Within HSE06, Ag substituting for Pd in ZrPd2O6 [P-31m] (1 in 6) is found to have a theoretical HOMO-LUMO energy gap ΔE$_{HL}$ of 0.000 eV, a total spin magnetic moment of the cell of 1 Bohr magnetons and a largest atomic spin magnetic moment of 0.447 Bohr magnetons.